A surface Ru atom (bonded to 9 Ru, and to I and Ti of the adsorbate; 1.1 Å below the adsorbate-free surface's top heavy atom; one of 2 alike) beside intact adsorbed TiI4 on O-precovered Ru(0001) (0.25 ML, hcp sites, 2×2) (surface coverage 0.99 nm⁻²) was studied in r2SCAN ΔSCF on r2SCAN+rVV10 geometries (remark: its lab check passed, but had no case like this; partly dissociated, with a bond stretched by over 18%; at best metastable, as a reacted form is lower; a bond of the surface opens), where its Fermi-referenced Ru 3d5/2 XPS binding energy calibrated to a single measured peak equals 279.74 eV, its Ru 3d5/2 binding energy shift relative to the substrate peak equals -0.26 eV, its ΔBE_initial(Ru 3d5/2) vs. substrate peak equals -0.23 eV and its final-state contribution to the Ru 3d5/2 core-level shift relative to the substrate peak equals -0.03 eV. MoCl5 adsorbed on a full inhibitor layer of acetic acid (bound by AcOH + OH* → C2H3O2* + H2O; 5.4 per nm²) on a-Al2O3 with an OH site density of 7.2 sites/nm² (simulation cell cross-section 1.11 nm²) was studied in r2SCAN+rVV10 (remark: one patch of a glass that a learned potential made; the reference layer relaxed to a lower form; the slab has a lower form), where its minimum interatomic distance between Mo of the adsorbed molecule and O of the inhibitor layer equals 2.07 angstrom, its vertical position of the precursor's Mo atom relative to the topmost non-hydrogen atom of the unperturbed layer, positive above equals 0.7 angstrom and its Bader net charge of the adsorbate equals -0.15 e. a rutile TiO2 supercell (8 formula units) with 1 Sn substituting for Ti ((110) film at +2% biaxial strain, space group Cm, the ideal rutile cell's axes a ≤ b) was studied in PBEsol (remark: not checked against measurements), where its lattice parameter a equals 4.645 angstrom, its b equals 4.645 angstrom, its c lattice parameter equals 3.033 angstrom, its volume per f.u. equals 32.70 Å³ and its maximum angular distortion of the unit cell from 90° equals 2.0 deg. lanthanum-doped GaN, hexagonal BN-like polymorph with planarity enforced, 33.3% cation-site doping (Ga32La16N48 SQS supercell, one configuration, coherent with wurtzite (0001) at 0% biaxial strain) was studied in PBEsol (remark: not checked against measurements), where its total energy relative to the wurtzite-structure film equals 289.4 meV per formula unit. dissociative ionization of gas-phase ReO2(OH) by electron impact to give ReO(OH)⁺ + O + 2e⁻ was studied in CCSD(T)//ωB97X-D3(BJ) (remark: not checked against measurements; some of this molecule's thresholds have a large triples correction), where its Eth (thermochemical, 0 K) equals 15.38 eV. An O atom (bonded to 1 In, 1 Ga and 1 Zn; 2.53 Å from the defect) at an O vacancy (charge +2; the missing O was bonded to 1 In, 1 Ga and 2 Zn; nearest metals Zn at 2.4 Å, Zn at 2.4 Å, Ga at 2.6 Å, Zn at 3.3 Å and Ga at 3.4 Å) in a-InGaZnO (In:Ga:Zn = 1:1:2) was studied in LAK on r2SCAN geometries (remark: such values missed their lab check; a learned potential made the glass; includes a lasting rearrangement of the glass), where its ¹⁷O quadrupolar coupling constant C_Q equals 4.83 MHz. Within rev-vdW-DF2, MoCp2Cl adsorbed on Mo(110) (remark: this method missed its lab check; some starts fell apart, so it may be short-lived) is found to have an E_form using solid Mo and CH4, HCl and H2 gases as references of 6.38 eV. Within rev-vdW-DF2, the reaction Ir(Me-amd)(CO)2* → Ir(Me-amd)(CO)* + CO* on Ir(111) (Me-amd: N,N'-dimethylacetamidinate) is found to have an Ir-C separation at the saddle point for the dissociating bond of 2.39 angstrom, a magnitude of the imaginary frequency at the transition state in the rigid-slab approximation of 76 cm^-1, a transition-state net Bader charge of the adsorbate of -0.23 e and a zero-point energy correction to the forward activation energy of 0.02 eV. Within G0W0@r2SCAN + r2SCAN relaxation energies, interstitial W in ZrO2 (P42/nmc) (remark: a lower state may be missing; spin-orbit coupling matters here, and is left out; less sure for a partly filled d or f shell; an unsure finite-size correction; the host's gap may be too narrow; not converged with the cell's size; not checked against measurements) is found to have a (4+/2+) thermodynamic transition level above the valence band edge of 2.91 eV. Within r2SCAN+rVV10, a gain peak (mostly the symmetric N-H stretch of weakly hydrogen-bonded NH2 bonded to Si) in the infrared difference spectrum (after less before, reacting groups only, field normal to the surface, 20 cm-1 line width) of the step N-H* + MoO2Cl2 → N-MoO2Cl* + HCl on Si(100)-(2×1) with coadsorbed NH2 and H (one pair per dimer, all NH2 along one edge of the dimer row) (supercell cross-section 1.2 nm²) (remark: not checked against measurements; this method's intensities are noisy on Si and Ge, and weak ones by twofold or more; the product may have lower forms) is found to have an infrared intensity per cell of a single line as high as the gain peak of 8.5 km/mol. the gas-phase ligand exchange SiH3N(CH3)2 + Al(C2H5)3 → SiH3CH2CH3 + Al(N(CH3)2)(C2H5)2 was studied in ωB97M-V//ωB97X-D3(BJ) (remark: not checked against measurements), where its singlet TS enthalpy relative to isolated reactants (T = 298 K) equals -0.8 kJ mol⁻¹. Within ωB97M-V//ωB97X-D3(BJ), dissociative ionization of gas-phase HNiPr2 by electron impact to give (CH3)2CHNHC(CH3)2⁺ + H + 2e⁻ (parent molecule: diisopropylamine) is found to have an Eth (thermochemical, 0 K) of 8.56 eV. Within r2SCAN+rVV10, freestanding monolayer h-BN with CO at the N site (remark: depends on the cell's size; a lower bound, as the guest's own compounds aren't counted; not checked against measurements) is found to have a neutral formation energy, B-rich, with C from graphite and O from O2 gas of 0.45 eV and a neutral formation energy, N-rich, with C from graphite and O from O2 gas of 3.14 eV. Within ωB97X-D3(BJ), gaseous SnBr2I⁻ (singlet, anion of: dibromoiodotin) is found to have a zero-point energy of 0.049 eV. Within HSE06 on r2SCAN geometries, an O atom (bonded to 1 Ga and 2 Zn; to 1 Ga and 3 Zn without the defect; 3.20 Å from the defect) at an O vacancy holding two H (charge 0; as two H on metals; the missing O was bonded to 2 Ga and 1 Zn; nearest metals Zn at 1.7 Å, Ga at 2.0 Å, Ga at 2.7 Å, Zn at 2.8 Å and Zn at 3.5 Å) in low-density a-InGaZnO4 model with ρ = 5.24 g·cm⁻³ (remark: such values missed their lab check; a learned potential made the glass; includes a lasting rearrangement of the glass) is found to have a ¹⁷O quadrupolar coupling constant C_Q of 4.45 MHz. Within r²SCAN, an O atom (neighbours In at 2.07 Å (which has 6 O), In at 2.08 Å (5 O), In at 2.19 Å (3 O); 3.32 Å from the defect) at an O vacancy holding one H (charge -1; as H on metal; the missing O was bonded to 3 In; nearest metals In at 1.4 Å, In at 2.1 Å, In at 2.3 Å, Zn at 2.9 Å and Zn at 3.3 Å) in a-InGaZnO (In:Ga:Zn = 4:2:3) (remark: such values missed their lab check; a learned potential made the glass; it may ionize in a larger cell; metals trap two of the electrons, and in HSE06 such forms are almost never as stable as charge +1; the sign means little, as η is near 1) is found to have a ¹⁷O quadrupolar coupling constant C_Q of 4.41 MHz and an electric-field-gradient (EFG) asymmetry η of 0.98. gaseous Sn(SiH3)2 (name: bis(silyl)tin) was studied in ωB97M-V without VV10//ωB97X-D3(BJ) (remark: not checked against measurements), where its mean static electronic polarisability equals 16.9 Å³. a lone Co ad-atom on Cu(110) was studied in transition-state theory on PBEsol with r2SCAN+rVV10's prefactor (remark: the same calculation in r2SCAN+rVV10 missed its lab check on barriers; the prefactor is assumed, and may be tenfold off), where its per-path rate constant for adatom exchange with a surface atom at 25 °C equals 8e+07 s⁻¹, its per-path rate constant for adatom exchange with a surface atom at 100 °C equals 7.1e+08 s⁻¹, its per-path rate constant for adatom exchange with a surface atom at 250 °C equals 8.5e+09 s⁻¹ and its per-path rate constant for adatom exchange with a surface atom at 400 °C equals 3.4e+10 s⁻¹. Fe_i in zinc-blende SiGe (F-43m) (an ordered alloy, charge +1, spin 3/2, about C3v symmetry, nucleus: Si with 4 Ge at 2.40 Å, 4.58 Å from the atom with the most spin, mean of 6 alike) was studied in r2SCAN on HSE06 geometries (remark: the isotropic part lacks core polarization), where its isotropic HFCC of ²⁹Si equals -1.95 MHz and its axial spin-dipolar term b of the ²⁹Si A-tensor (A∥ = a_iso + 2b) equals -0.33 MHz. LaMgGa (P-62m) (r2SCAN structure) was studied in LAK, where its Sharvin conductance per unit area through the (0001) plane equals 0.0676 ×10¹⁵ S/m², its Sharvin conductance per unit area through the (10-10) plane equals 0.0398 ×10¹⁵ S/m², its Sharvin conductance per unit area through the (11-20) plane equals 0.0399 ×10¹⁵ S/m² and its Sharvin conductance per unit area through the (10-11) plane equals 0.0629 ×10¹⁵ S/m². Within HSE06 ΔSCF on r2SCAN geometries, an In atom (neighbours O at 2.06, 2.10, 2.12, 2.21 and 2.21 Å; nearest metal Ga at 3.12 Å; 2.29 Å from the defect) at an O vacancy (charge +2; the missing O was bonded to 2 In and 2 Ga; nearest metals Ga at 2.2 Å, In at 2.3 Å, In at 2.5 Å, Ga at 2.8 Å and Zn at 3.3 Å) in a-InGaZnO (In:Ga:Zn = 4:1:1) (remark: not checked against measurements; a learned potential made the glass; includes a lasting rearrangement of the glass; without the cell's charged background, about 0.2 eV higher per unit of positive charge) is found to have an In 3d XPS binding energy shift vs. the mean over In atoms in the defect-free film of 0.05 eV. Within r2SCAN+rVV10, a single Ni atom adsorbed on monolayer MoS2 (remark: this method missed its lab check on barriers) is found to have a hopping barrier along the easiest diffusion direction of 0.907 eV. Within HSE06 on r2SCAN geometries, an In atom (bonded to 6 O; 3.68 Å from the defect) at interstitial H (charge -1; as a hydroxyl; nearest metals Ga at 2.4 Å, Ga at 2.4 Å, Ga at 2.5 Å, In at 2.7 Å and In at 2.9 Å) in a-InGaZnO (In:Ga:Zn = 1:4:1) (remark: such values missed their lab check, which had only other elements; a learned potential made the glass; metals trap two of the electrons, and in HSE06 such forms are almost never as stable as charge +1; includes a lasting rearrangement of the glass) is found to have a quadrupole coupling constant C_Q of ¹¹⁵In of -87 MHz. Cl on S's site in free-standing monolayer 1T-PtS2 was studied in HSE06 (remark: a hybrid suits the metal reservoir poorly; a lower bound, as the guest's own compounds aren't counted; not checked against measurements), where its formation energy of the neutral defect under Pt-rich conditions, with μ_Cl referenced to Cl2 gas equals -0.05 eV and its formation energy of the neutral defect under S-rich conditions, with μ_Cl referenced to Cl2 gas equals 0.67 eV.